Computed values

Calculations on gaseous PI2 (name: phosphorus diiodide) with binary-encounter-Bethe (BEB) theory on Hartree-Fock orbitals with an ωB97M-V threshold (remark: not checked against measurements) yield a 10 eV total electron ionisation (EI) cross-section of 0.289 Å², a 12 eV total electron ionisation (EI) cross-section of 1.65 Å², a 15 eV total electron ionisation (EI) cross-section of 4.33 Å², a 20 eV total electron ionisation (EI) cross-section of 7.94 Å², a 30 eV total electron ionisation (EI) cross-section of 11.9 Å² and a 50 eV total electron ionisation (EI) cross-section of 14.0 Å². Calculations on gaseous PMe2(SMe) (name: (methanethiolato)dimethylphosphine) with binary-encounter-Bethe (BEB) theory on Hartree-Fock orbitals with an ωB97M-V threshold (remark: not checked against measurements) yield a 10 eV total electron ionisation (EI) cross-section of 0.483 Å², a 12 eV total electron ionisation (EI) cross-section of 1.37 Å², a 15 eV total electron ionisation (EI) cross-section of 3.08 Å², a 20 eV total electron ionisation (EI) cross-section of 6.74 Å², a 30 eV total electron ionisation (EI) cross-section of 11.8 Å² and a 50 eV total electron ionisation (EI) cross-section of 15.7 Å². With binary-encounter-Bethe (BEB) theory on Hartree-Fock orbitals with an ωB97M-V threshold, we obtain for gaseous IrCl3 (name: iridium trichloride) (remark: not checked against measurements; Hartree-Fock's electronic state may differ from DFT's) a 10 eV total electron ionisation (EI) cross-section of 0.00516 Å², a 12 eV total electron ionisation (EI) cross-section of 0.133 Å², a 15 eV total electron ionisation (EI) cross-section of 1.31 Å², a 20 eV total electron ionisation (EI) cross-section of 4.48 Å², a 30 eV total electron ionisation (EI) cross-section of 8.90 Å² and a 50 eV total electron ionisation (EI) cross-section of 12.6 Å². Calculations on gaseous LaCl2(NEtMe) (name: dichloro(ethylmethylamido)lanthanum) with binary-encounter-Bethe (BEB) theory on Hartree-Fock orbitals with an ωB97M-V threshold (remark: not checked against measurements; Hartree-Fock's electronic state may differ from DFT's) yield a 10 eV total electron ionisation (EI) cross-section of 0.330 Å², a 12 eV total electron ionisation (EI) cross-section of 0.874 Å², a 15 eV total electron ionisation (EI) cross-section of 3.53 Å², a 20 eV total electron ionisation (EI) cross-section of 8.37 Å², a 30 eV total electron ionisation (EI) cross-section of 14.9 Å² and a 50 eV total electron ionisation (EI) cross-section of 20.5 Å². Calculations on gaseous TeHI (name: hydridoiodotellurium) with binary-encounter-Bethe (BEB) theory on Hartree-Fock orbitals with an ωB97M-V threshold (remark: not checked against measurements) yield a 10 eV total electron ionisation (EI) cross-section of 0.467 Å², a 12 eV total electron ionisation (EI) cross-section of 1.57 Å², a 15 eV total electron ionisation (EI) cross-section of 3.78 Å², a 20 eV total electron ionisation (EI) cross-section of 6.62 Å², a 30 eV total electron ionisation (EI) cross-section of 9.61 Å² and a 50 eV total electron ionisation (EI) cross-section of 11.1 Å². Calculations on gaseous Al(allyl)Me2 (name: (allyl)dimethylaluminium) with binary-encounter-Bethe (BEB) theory on Hartree-Fock orbitals with an ωB97M-V threshold (remark: not checked against measurements) yield a 10 eV total electron ionisation (EI) cross-section of 0.295 Å², a 12 eV total electron ionisation (EI) cross-section of 0.961 Å², a 15 eV total electron ionisation (EI) cross-section of 2.48 Å², a 20 eV total electron ionisation (EI) cross-section of 6.29 Å², a 30 eV total electron ionisation (EI) cross-section of 11.6 Å² and a 50 eV total electron ionisation (EI) cross-section of 15.7 Å². With binary-encounter-Bethe (BEB) theory on Hartree-Fock orbitals with an ωB97M-V threshold, we obtain for gaseous Si(tBu)F2 (name: (tert-butyl)difluorosilicon) (remark: not checked against measurements) a 10 eV total electron ionisation (EI) cross-section of 0.207 Å², a 12 eV total electron ionisation (EI) cross-section of 0.443 Å², a 15 eV total electron ionisation (EI) cross-section of 1.22 Å², a 20 eV total electron ionisation (EI) cross-section of 3.86 Å², a 30 eV total electron ionisation (EI) cross-section of 8.63 Å² and a 50 eV total electron ionisation (EI) cross-section of 13.0 Å². Calculations on gaseous TiHF2 (name: difluorohydridotitanium) with binary-encounter-Bethe (BEB) theory on Hartree-Fock orbitals with an ωB97M-V threshold (remark: not checked against measurements; Hartree-Fock's electronic state may differ from DFT's) yield a 10 eV total electron ionisation (EI) cross-section of 0.0411 Å², a 12 eV total electron ionisation (EI) cross-section of 0.202 Å², a 15 eV total electron ionisation (EI) cross-section of 0.590 Å², a 20 eV total electron ionisation (EI) cross-section of 1.43 Å², a 30 eV total electron ionisation (EI) cross-section of 3.10 Å² and a 50 eV total electron ionisation (EI) cross-section of 4.63 Å². With binary-encounter-Bethe (BEB) theory on Hartree-Fock orbitals with an ωB97M-V threshold, we obtain for gaseous Hf(OMe)4(PH3) (name: tetramethoxo(phosphine)hafnium) (remark: not checked against measurements; Hartree-Fock's electronic state may differ from DFT's) a 10 eV total electron ionisation (EI) cross-section of 0.0980 Å², a 12 eV total electron ionisation (EI) cross-section of 0.592 Å², a 15 eV total electron ionisation (EI) cross-section of 2.68 Å², a 20 eV total electron ionisation (EI) cross-section of 7.82 Å², a 30 eV total electron ionisation (EI) cross-section of 16.0 Å² and a 50 eV total electron ionisation (EI) cross-section of 23.3 Å². With binary-encounter-Bethe (BEB) theory on Hartree-Fock orbitals with an ωB97M-V threshold, we obtain for gaseous V(vinyl)Cl3 (name: trichloro(vinyl)vanadium) (remark: not checked against measurements; its ionization threshold is unsure; Hartree-Fock's electronic state may differ from DFT's) a 10 eV total electron ionisation (EI) cross-section of 0.0839 Å², a 12 eV total electron ionisation (EI) cross-section of 0.272 Å², a 15 eV total electron ionisation (EI) cross-section of 1.83 Å², a 20 eV total electron ionisation (EI) cross-section of 5.64 Å², a 30 eV total electron ionisation (EI) cross-section of 10.9 Å² and a 50 eV total electron ionisation (EI) cross-section of 15.3 Å². With binary-encounter-Bethe (BEB) theory on Hartree-Fock orbitals with an ωB97M-V threshold, we obtain for gaseous SiClBrI2 (name: bromochlorodiiodosilane) (remark: not checked against measurements) a 10 eV total electron ionisation (EI) cross-section of 0.0630 Å², a 12 eV total electron ionisation (EI) cross-section of 1.07 Å², a 15 eV total electron ionisation (EI) cross-section of 4.12 Å², a 20 eV total electron ionisation (EI) cross-section of 9.19 Å², a 30 eV total electron ionisation (EI) cross-section of 15.1 Å² and a 50 eV total electron ionisation (EI) cross-section of 18.9 Å². With binary-encounter-Bethe (BEB) theory on Hartree-Fock orbitals with an ωB97M-V threshold, we obtain for gaseous PtBr (name: platinum monobromide) (remark: not checked against measurements; its ionization threshold is unsure; Hartree-Fock's electronic state may differ from DFT's) a 10 eV total electron ionisation (EI) cross-section of 0.226 Å², a 12 eV total electron ionisation (EI) cross-section of 1.07 Å², a 15 eV total electron ionisation (EI) cross-section of 2.85 Å², a 20 eV total electron ionisation (EI) cross-section of 5.47 Å², a 30 eV total electron ionisation (EI) cross-section of 8.49 Å² and a 50 eV total electron ionisation (EI) cross-section of 10.6 Å². With binary-encounter-Bethe (BEB) theory on Hartree-Fock orbitals with an ωB97M-V threshold, we obtain for gaseous GeMe(SiH3) (name: methyl(silyl)germanium) (remark: not checked against measurements) a 10 eV total electron ionisation (EI) cross-section of 0.617 Å², a 12 eV total electron ionisation (EI) cross-section of 1.48 Å², a 15 eV total electron ionisation (EI) cross-section of 3.05 Å², a 20 eV total electron ionisation (EI) cross-section of 5.89 Å², a 30 eV total electron ionisation (EI) cross-section of 9.49 Å² and a 50 eV total electron ionisation (EI) cross-section of 11.6 Å². With binary-encounter-Bethe (BEB) theory on Hartree-Fock orbitals with an ωB97M-V threshold, we obtain for gaseous PH2(SMe) (name: (methanethiolato)phosphine) (remark: not checked against measurements) a 10 eV total electron ionisation (EI) cross-section of 0.163 Å², a 12 eV total electron ionisation (EI) cross-section of 0.900 Å², a 15 eV total electron ionisation (EI) cross-section of 2.30 Å², a 20 eV total electron ionisation (EI) cross-section of 4.89 Å², a 30 eV total electron ionisation (EI) cross-section of 8.31 Å² and a 50 eV total electron ionisation (EI) cross-section of 10.7 Å². Calculations on gaseous V(OH)3 (name: trihydroxovanadium) with binary-encounter-Bethe (BEB) theory on Hartree-Fock orbitals with an ωB97M-V threshold (remark: not checked against measurements; Hartree-Fock's electronic state may differ from DFT's) yield a 10 eV total electron ionisation (EI) cross-section of 0.0685 Å², a 12 eV total electron ionisation (EI) cross-section of 0.168 Å², a 15 eV total electron ionisation (EI) cross-section of 0.679 Å², a 20 eV total electron ionisation (EI) cross-section of 2.27 Å², a 30 eV total electron ionisation (EI) cross-section of 4.88 Å² and a 50 eV total electron ionisation (EI) cross-section of 7.38 Å². Calculations on gaseous SiPh(OMe) (name: methoxo(phenyl)silicon) with binary-encounter-Bethe (BEB) theory on Hartree-Fock orbitals with an ωB97M-V threshold (remark: not checked against measurements) yield a 10 eV total electron ionisation (EI) cross-section of 0.764 Å², a 12 eV total electron ionisation (EI) cross-section of 1.99 Å², a 15 eV total electron ionisation (EI) cross-section of 4.07 Å², a 20 eV total electron ionisation (EI) cross-section of 8.08 Å², a 30 eV total electron ionisation (EI) cross-section of 14.2 Å² and a 50 eV total electron ionisation (EI) cross-section of 19.2 Å². Calculations on gaseous SiH2 (name: silylene) with binary-encounter-Bethe (BEB) theory on Hartree-Fock orbitals with an ωB97M-V threshold (remark: not checked against measurements) yield a 10 eV total electron ionisation (EI) cross-section of 0.140 Å², a 12 eV total electron ionisation (EI) cross-section of 0.649 Å², a 15 eV total electron ionisation (EI) cross-section of 1.56 Å², a 20 eV total electron ionisation (EI) cross-section of 2.79 Å², a 30 eV total electron ionisation (EI) cross-section of 4.23 Å² and a 50 eV total electron ionisation (EI) cross-section of 4.89 Å². Calculations on gaseous BaI2 (name: barium diiodide) with binary-encounter-Bethe (BEB) theory on Hartree-Fock orbitals with an ωB97M-V threshold (remark: not checked against measurements; too low, as an outer core shell is left out) yield a 10 eV total electron ionisation (EI) cross-section of 1.44 Å², a 12 eV total electron ionisation (EI) cross-section of 4.56 Å², a 15 eV total electron ionisation (EI) cross-section of 8.41 Å², a 20 eV total electron ionisation (EI) cross-section of 12.5 Å², a 30 eV total electron ionisation (EI) cross-section of 16.2 Å² and a 50 eV total electron ionisation (EI) cross-section of 17.3 Å².